Simulation summary

When V<sub>Sr</sub> in SrPTe<sub>3</sub> (P2<sub>1</sub>/c, monoclinic) is calculated with r²SCAN+rVV10 with HSE06 band edges (remark: further charges may be stable), the emission linewidth at 300 K for electron capture by the -1 charge state is 0.39 eV.
We ran r²SCAN+rVV10 with HSE06 band edges on interstitial Fe in ZnTe (F-43m) and found that its emission FWHM at 300 K for hole capture in charge state 0 is 0.25 eV.
We ran r²SCAN with HSE06 band edges on Nd<sub>Na</sub> in Rb<sub>2</sub>NaHoF<sub>6</sub> (I4/m, tetragonal) and found that its emission FWHM at 300 K for hole capture in charge state +1 is 0.78 eV.
When In vacancy in In2AlAs3 (I-4m2) is calculated with r²SCAN+rVV10 with HSE06 band edges (remark: further charges may be stable), the emission FWHM at 300 K for hole capture in charge state -1 is 0.27 eV.
We ran r²SCAN with HSE06 band edges on V<sub>F</sub> in Lu(SeO<sub>3</sub>)F (P2<sub>1</sub>/m, monoclinic) (remark: further charges may be stable) and found that its emission FWHM at 300 K for hole capture in charge state 0 is 0.65 eV.
We ran r²SCAN with HSE06 band edges on V<sub>S</sub> in BaPd<sub>2</sub>S<sub>4</sub> (P2<sub>1</sub>/m, monoclinic) (2e (0.8, 0.25, 0.51)) and found that its emission linewidth at 300 K for electron capture by the +1 charge state is 0.36 eV.
We ran r²SCAN+rVV10 with HSE06 band edges on O on Bi's site in Ca6Bi2AsP (P21/c) and found that its emission FWHM at 300 K for hole capture in charge state 0 is 0.41 eV.
When interstitial As in Al7BN8 (Cm) is calculated with DD-RSH-CAM, the emission FWHM at 300 K for hole capture in charge state 0 is 0.73 eV.
When interstitial As in As2SO6 (P21212) is calculated with r²SCAN+rVV10 with HSE06 band edges (remark: further charges may be stable), the emission linewidth at 300 K for electron capture by the +1 charge state is 0.80 eV.
When V<sub>O</sub> in TmMoO<sub>4</sub>F (C2/m, monoclinic) (8j site at (0.21, 0.31, 0.16)) is calculated with r²SCAN with HSE06 band edges (remark: further charges may be stable), the emission FWHM at 300 K for hole capture in charge state +1 is 0.81 eV.
We ran r²SCAN with HSE06 band edges on Si on Al's site in ZnAl2S4 (Fd-3m) and found that its emission FWHM at 300 K for hole capture in charge state 0 is 0.36 eV.
We ran r²SCAN with HSE06 band edges on Na<sub>Cd</sub> in Na<sub>14</sub>Cd<sub>2</sub>O<sub>9</sub> (P-3, trigonal) (remark: further charges may be stable) and found that its emission linewidth at 300 K for electron capture by the 0 charge state is 0.50 eV.